Ruddlesden–Popper Ca3Mn2O7 (space group Cmc21); DFT-r2SCAN; magnetic moment per atom 0.00 Bohr magnetons per atom
inverse Heusler Mn2RuSi (space group F-43m); DFT-r2SCAN; magnetic moment per atom 0.50 Bohr magnetons per atom